- Ru(C6H6)(chd)/H2O thermal ALD process for Ru on Ru(10-15), doses: 10 Pa for 2 s then 100 Pa for 10 s, with 5 s purges, chd: 1,3-cyclohexadiene: a mean-field microkinetic model on optB88-vdW//rev-vdW-DF2 (worse than guessing on published processes) (remark: this model missed its lab check; every site acts as a step edge in the model; the precursor already loosens a ligand as it lands; the model has no sink for the precursor's carbon, so any that stays limits growth) lowest deposition temperature within the ALD window, scanned from 50 to 400 °C 300 °C
- rhodium deposition on Rh(111) by thermal ALD cycles of a [RhCp(CO)2] dose, exposure to CH3CH2I and a final H2 step, doses: 10 Pa for 2 s then 100 Pa for 10 s then 100 Pa for 10 s, with 5 s purges: a mean-field microkinetic model on r²SCAN+rVV10//rev-vdW-DF2 (worse than guessing on published processes) (remark: this model missed its lab check; the model has no sink for the precursor's carbon, so any that stays limits growth; the slab's lower magnetic state isn't used; the window has gaps) lowest deposition temperature within the ALD window, scanned from 50 to 400 °C 150 °C
- two-step (AB) thermal ALD of Mo on single-crystal Mo(321), A = MoCl5, B = SiH4, doses: 10 Pa for 2 s then 100 Pa for 10 s, with 5 s purges: a mean-field microkinetic model on rev-vdW-DF2 (worse than guessing on published processes) (remark: this model missed its lab check; every site acts as a step edge in the model; some by-products' volatility is assumed; the precursor may go on decomposing, so the real window may end far lower; the film may be impure; by-products leave only because the model's crowding weakens their binding) lowest deposition temperature within the ALD window, scanned from 50 to 400 °C 200 °C, ALD window upper limit (scan range 50–400 °C) 400 °C